Simulation summary

HSE06 ΔSCF on r2SCAN+rVV10 geometries predicts that a C atom (bonded to H and 2 C; C-C 1.38 to 1.42 Å) of intact adsorbed HfCp(NMe2)3 on bare (0001) face of beta-Si3N4 (adsorbed at an areal density of 0.67/nm²) (remark: its lab check passed, but had no case like this; the surface is metastable, as it has a lower form; partly dissociated, with a bond stretched by over 18%; at best metastable, as a reacted form is lower; less sure, as electrons probably drifted into a level that the hole pulls down) has a C 1s binding energy (referenced to the vacuum level of the adsorbate-free surface, calibrated to one measured line) of 290.56 eV. PBEsol ΔSCF on r2SCAN+rVV10 geometries predicts that a C atom (bonded to O and Mo; one of 3 alike) of intact adsorbed Mo(CO)6 on bare C54-phase TiSi2(001) (adsorbed at an areal density of 0.64/nm²) (remark: its lab check passed, but had no case like this; the thin slab distorts; the surface is metastable, as it has a lower form; at best metastable, as a reacted form is lower) has an EB(C 1s) (EF = 0, calibrated to one experimental line) of 286.12 eV. PBEsol ΔSCF on r2SCAN+rVV10 geometries gives a C atom (in C4O4W; bonded to O and W, and to 3 Ta of the surface; C-O 1.43 Å, C-W 2.15 Å, C-surface Ta 2.21 to 2.45 Å) of the adsorbed product of the step W(CO)5* → W(CO)4* + CO* (earlier: W(CO)6 dissociates at its bond to CO) on bare Ta(110) (coverage 0.81 per nm²) (remark: its lab check passed, but had no case like this; the product may have lower forms) an EB(C 1s) (EF = 0, calibrated to one experimental line) of 284.38 eV. r2SCAN ΔSCF on r2SCAN+rVV10 geometries gives a C atom (bonded to 2 H, C and Al; C-C 1.54 Å, C-Al 2.00 Å) of intact adsorbed AlEt3 on clean (-111)-oriented monoclinic ZrO2 surface (adsorbed at an areal density of 0.75/nm²) (remark: its lab check passed, but had no case like this) a C 1s binding energy (referenced to the vacuum level of the adsorbate-free surface, calibrated to one measured line) of 288.44 eV. PBEsol ΔSCF on r2SCAN+rVV10 geometries predicts that a C atom (in C6H18N3Si; bonded to 3 H and N; C-N 1.45 Å) of reacted SiH(NMe2)3 (split into C6H18N3Si (on Pt) and H (on Pt)) on clean (111) surface of platinum (adsorbed at an areal density of 0.94/nm²) (remark: its lab check passed, but had no case like this; other products may be lower; the hole is probably overscreened in this small cell) has an EB(C 1s) (EF = 0, calibrated to one experimental line) of 285.31 eV. PBEsol ΔSCF on r2SCAN+rVV10 geometries predicts that a C atom (bonded to 3 H and C; one of 6 alike) of intact adsorbed Mo(NtBu)2(NMe2)2 on amorphous SiO2 with 4.1 F per nm² (coverage 0.69 per nm²) (remark: its lab check passed, but had no case like this; one small patch, and a learned potential made the glass; the surface is metastable, as it has a lower form) has a C 1s binding energy (referenced to the vacuum level of the adsorbate-free surface, calibrated to one measured line) of 290.63 eV. PBEsol ΔSCF on r2SCAN+rVV10 geometries predicts that a C atom (bonded to O and 2 C) of intact adsorbed hexafluoroacetylacetone (enol) on hydroxylated wurtzite ZnO(0001), with 5.6 bridging OH per nm² (coverage 0.92 per nm²) (remark: its lab check passed, but had no case like this; the slab has an unscreened polarization field; the slab's own field lowers the top's lines by roughly 0.2 eV against the substrate's; a bond of the surface opens) has a C 1s binding energy (referenced to the vacuum level of the adsorbate-free surface, calibrated to one measured line) of 289.71 eV. HSE06 ΔSCF on r2SCAN+rVV10 geometries predicts that a C atom (in CHO2; bonded to H and 2 O) of reacted HCOOH (split into CHO2 (on Y) and H (on O)) on bare bixbyite Y2O3(111) (coverage 0.52 per nm²) (remark: its lab check passed, but had no case like this; other products may be lower; less sure, as electrons probably drifted into a level that the hole pulls down) has a C 1s binding energy (referenced to the vacuum level of the adsorbate-free surface, calibrated to one measured line) of 293.90 eV. PBEsol ΔSCF on r2SCAN+rVV10 geometries predicts that a C atom (in CH3; bonded to 3 H, and to In of the surface) of the adsorbed product of the step InMe3 → InMe2* + Me* on clean (110)-oriented InP surface (adsorbed at an areal density of 0.68/nm²) (remark: its lab check passed, but had no case like this; the product may have lower forms) has a C 1s binding energy (referenced to the vacuum level of the adsorbate-free surface, calibrated to one measured line) of 287.94 eV. PBEsol ΔSCF on r2SCAN+rVV10 geometries gives a C atom (in C2H6GaO; bonded to 3 H and C) of the adsorbed product of the step O-GaEt2* + H2O → O-GaEt(OH)* + C2H6 (earlier: GaEt3 binds at O-H and loses Et as C2H6) on (-111)-oriented monoclinic HfO2 after surface hydroxylation (2.3 × 10¹⁴ terminal and 2.3 × 10¹⁴ bridging OH groups/cm²) (adsorbed at an areal density of 0.76/nm²) (remark: its lab check passed, but had no case like this; the product may have lower forms) a C 1s binding energy (referenced to the vacuum level of the adsorbate-free surface, calibrated to one measured line) of 290.13 eV. PBEsol ΔSCF on r2SCAN+rVV10 geometries gives a C atom (bonded to 2 F and C, and to Si of the surface) of intact adsorbed hexafluorobutadiene on clean p(2×2)-reconstructed Si0.5Ge0.5(100) surface with asymmetric dimers (adsorbed at an areal density of 0.82/nm²) (remark: its lab check passed, but had no case like this; one random arrangement of the alloy) a C 1s binding energy (referenced to the vacuum level of the adsorbate-free surface, calibrated to one measured line) of 293.41 eV. HSE06 ΔSCF on r2SCAN+rVV10 geometries gives a C atom (in a molecule with no bond to the surface; bonded to 3 H and N; one of 10 alike) of intact adsorbed Ta(NMe2)5 on (0001)-oriented α-Al2O3 with its surface hydroxylated to 15.3 bridging OH per nm² (adsorbed at an areal density of 0.73/nm²) (remark: its lab check passed, but had no case like this) a C 1s binding energy (referenced to the vacuum level of the adsorbate-free surface, calibrated to one measured line) of 289.88 eV. HSE06 ΔSCF on r2SCAN+rVV10 geometries gives a C atom (bonded to H and 2 C, and to Si of the surface; one of 2 alike) of intact adsorbed aniline on bare 4H-SiC(11-20) (adsorbed at an areal density of 0.93/nm²) a C 1s binding energy (referenced to the vacuum level of the adsorbate-free surface, calibrated to one measured line) of 289.47 eV and a C 1s CLS relative to the substrate component of 1.58 eV. PBEsol ΔSCF on r2SCAN+rVV10 geometries predicts that a C atom (in C9H21O3Ti; bonded to H, O and 2 C; one of 3 alike) of the adsorbed product of the step N-H* + Ti(OiPr)4 → N-Ti(OiPr)3* + iPrOH on (111) face of TiN with NH filling all positions of the missing next nitrogen layer (adsorbed at an areal density of 1.08/nm²) (remark: its lab check passed, but had no case like this; an idealized termination; the product may have lower forms; the hole is probably overscreened in this small cell) has an EB(C 1s) (EF = 0, calibrated to one experimental line) of 287.78 eV. r2SCAN ΔSCF on r2SCAN+rVV10 geometries gives a C atom (bonded to H and 2 C, and to W of the surface; one of 4 alike) of intact adsorbed MgCp2 on clean (110) surface of tungsten (adsorbed at an areal density of 0.88/nm²) (remark: its lab check passed, but had no case like this; partly dissociated, with a bond stretched by over 18%) an EB(C 1s) (EF = 0, calibrated to one experimental line) of 283.76 eV. PBEsol ΔSCF on r2SCAN+rVV10 geometries gives a C atom (bonded to 3 H and Si; one of 3 alike) of intact adsorbed SiMe3(OH) on clean (110) surface of molybdenum (adsorbed at an areal density of 0.89/nm²) (remark: its lab check passed, but had no case like this) an EB(C 1s) (EF = 0, calibrated to one experimental line) of 284.34 eV. PBEsol ΔSCF on r2SCAN+rVV10 geometries gives a C atom (bonded to 3 C, and to Rh of the surface) of intact adsorbed Ru(EtCp)2 on clean (111) surface of rhodium (adsorbed at an areal density of 1.01/nm²) (remark: its lab check passed, but had no case like this; partly dissociated, with a bond stretched by over 18%) an EB(C 1s) (EF = 0, calibrated to one experimental line) of 284.47 eV. r2SCAN ΔSCF on r2SCAN+rVV10 geometries gives a C atom (bonded to H and 2 C, and to Ru of the surface; C-C 1.45 to 1.53 Å, C-surface Ru 2.18 Å; one of 2 alike) of intact adsorbed CpH on Ru(0001) with a quarter monolayer of atomic oxygen adsorbed at hcp hollows in a (2×2) arrangement (adsorbed at an areal density of 0.99/nm²) (remark: its lab check passed, but had no case like this; a bond of the surface opens) an EB(C 1s) (EF = 0, calibrated to one experimental line) of 283.48 eV. PBEsol ΔSCF on r2SCAN+rVV10 geometries predicts that a C atom (bonded to H and 2 C; one of 5 alike) of intact adsorbed aniline on anatase TiO2(001) hydroxylated to 4.7 terminal OH groups/nm² (adsorbed at an areal density of 0.78/nm²) (remark: the real surface's full reconstruction is left out) has a C 1s binding energy (referenced to the vacuum level of the adsorbate-free surface, calibrated to one measured line) of 289.93 eV. r2SCAN ΔSCF on r2SCAN+rVV10 geometries predicts that a C atom (bonded to 3 H and Ga; one of 3 alike) of intact adsorbed GaMe3 on Si(100)-2×1 surface saturated with H–Si–Si–NH2 dimers, all oriented the same way within a row (adsorbed at an areal density of 0.85/nm²) (remark: its lab check passed, but had no case like this) has a C 1s binding energy (referenced to the vacuum level of the adsorbate-free surface, calibrated to one measured line) of 287.38 eV. HSE06 ΔSCF on r2SCAN+rVV10 geometries gives a C atom (in C5HF6O2; bonded to H and 2 C) of reacted hexafluoroacetylacetone (enol) (split into C5HF6O2 (on In) and H (on O)) on fluorinated bixbyite-type In2O3(111) with 3.4 F atoms/nm² in bridge sites (adsorbed at an areal density of 0.56/nm²) (remark: its lab check passed, but had no case like this; other products may be lower) a C 1s binding energy (referenced to the vacuum level of the adsorbate-free surface, calibrated to one measured line) of 290.47 eV. PBEsol ΔSCF on r2SCAN+rVV10 geometries gives a C atom (in C5H7O2, which has no bond to the surface; bonded to 3 H and C; one of 2 alike) of reacted acetylacetone (enol) (split into C5H7O2 (with no bond to the surface) and H (on N)) on GaN (10-10) face with all top gallium sites singly occupied by NH2 and all top nitrogen sites singly occupied by hydrogen (adsorbed at an areal density of 1.01/nm²) (remark: its lab check passed, but had no case like this; other products may be lower) a C 1s binding energy (referenced to the vacuum level of the adsorbate-free surface, calibrated to one measured line) of 289.28 eV. RPBE ΔSCF on r2SCAN+rVV10 geometries predicts that a C atom (bonded to O and Mo; one of 3 alike) of intact adsorbed Mo(CO)6 on bare Pd(111) (coverage 0.95 per nm²) (remark: its lab check passed, but had no case like this; at best metastable, as a reacted form is lower) has an EB(C 1s) (EF = 0, calibrated to one experimental line) of 285.61 eV. r2SCAN ΔSCF on r2SCAN+rVV10 geometries predicts that a C atom (in C2H6ClSi; bonded to 3 H and Si; one of 2 alike) of reacted SiMe3Cl (split into C2H6ClSi (on C) and CH3 (on C)) on bare diamond(100), with symmetric dimers (2×1) (coverage 0.99 per nm²) (remark: its lab check passed, but had no case like this; other products may be lower) has a C 1s binding energy (referenced to the vacuum level of the adsorbate-free surface, calibrated to one measured line) of 289.43 eV, a C 1s CLS relative to the substrate component of -1.52 eV, a C 1s BE shift from the substrate line (initial-state part only) of -2.28 eV and a final-state component of the C 1s CLS (referenced to the substrate line) of 0.76 eV.